Calculated properties

magnesium zinc oxide (Mg$_{4}$Zn$_{3}$O$_{7}$) [I4/mmm, tetragonal], -3% biaxial strain in the (001) plane by revPBE0 -> calculated energy gap 4.30 eV
BaCrF6 [R-3m], +0.5% biaxial strain in the (0001) plane by DFT (r2SCAN) (remark: without LO-TO splitting) -> ω$_{max}$(Γ) 615 cm⁻¹